First-principles data

a shorted capacitor of tetragonal (P4mm) KNbO3 (001) between Al(001) electrodes, 17 cation planes thick, ending in NbO2, fcc Al strained to fit the film, abrupt single-domain model by PBEsol on r2SCAN+rVV10 geometries (remark: not checked against measurements; sensitive to the k-mesh; carriers spilled into the film in r2SCAN+rVV10, so barriers and fields reflect a pinned band edge, not the interface) -> internal electric field along the film normal (positive along the polarization) 0.1 MV/cm
L12 NbRu3, r2SCAN-optimized geometry by r2SCAN + Boltzmann transport with a constant mean free path (remark: this method missed its lab check) -> n_H(295 K) from the magnitude of the mean Hall coefficient 7.98 ×10²² cm⁻³, Hall mobility μ_H at 295 K per nanometer of mean free path 1.61 cm2/V·s
2×1-reconstructed clean Si(001) surface at −1.5% biaxial in-plane strain, reaction Si2H6(g) → SiH3* + SiH3* (dissociative adsorption; the two halves go to facing atoms of two dimer rows) at whichever two nearby dimer atoms give the lowest path (bare Si and bare Si), surface cell area 2.29 nm² by r2SCAN+rVV10 (remark: not checked against measurements) -> E_ads before reaction (negative = bound) -0.63 eV, E(product, best site found) − E(separated reactants) -2.54 eV
additional ruthenium atom in the amorphous AlN matrix, -1 charge state, Fermi level at the middle of the gap, averaged over supercells using the most stable site in each by r2SCAN+rVV10 on r2SCAN geometries (remark: not checked against measurements; a learned potential made the glass) -> dissolution energy relative to bulk Ru 3.20 eV, solution energy referenced to the isolated Ru atom -3.47 eV
low-density a-InGaZnO4 model with ρ = 5.53 g·cm⁻³, O atom (bonded to 1 In and 2 Ga; 3.51 Å from the defect) at an O vacancy (charge +2; the missing O was bonded to 2 In and 2 Ga; nearest metals In at 2.3 Å, Ga at 2.5 Å, In at 2.6 Å, Ga at 3.0 Å and Ga at 3.3 Å) by r²SCAN (remark: not checked against measurements; a learned potential made the glass; without the cell's charged background, about 0.2 eV higher per unit of positive charge; with the core hole its sign may differ) -> initial-state contribution to the O 1s binding energy shift from the average over O atoms in the defect-free film -0.26 eV, initial-state O 1s core-level binding energy shift relative to the same atom in the defect-free structure -0.26 eV
amorphous SiO2 with 4.1 OH per nm², F atom (in C2F3O2; bonded to C; one of 3 alike) of the adsorbed product of the step OH* + CF3COOH → O2CCF3* + H2O, coverage 0.69 per nm² by PBEsol ΔSCF on r2SCAN+rVV10 geometries (remark: its lab check passed, but had no case like this; one small patch, and a learned potential made the glass; the surface is metastable, as it has a lower form; the product may have lower forms) -> F 1s BE (vs. E_vac of the adsorbate-free surface, one-point calibration to experiment) 693.94 eV
interstitial F in non-crystalline Ga2O3, E_F − E_CBM = 0, Δμ = 0 with respect to ½F2 by DD-PBE0 (remark: a learned potential made the glass; not checked against measurements) -> standard deviation of the formation energy over sites, charge state -1 0.25 eV
neutral Ti atom interacting with a neutral La atom in vacuum, lowest of the calculated electronic states by scalar-relativistic r2SCAN -> E_HOMO at R = 0.7 Å -3.31 eV, E_HOMO at R = 0.8 Å -3.03 eV, E_HOMO at R = 0.9 Å -3.04 eV, E_HOMO at R = 1 Å -3.72 eV, E_HOMO at R = 1.1 Å -3.78 eV, E_HOMO at R = 1.2 Å -3.47 eV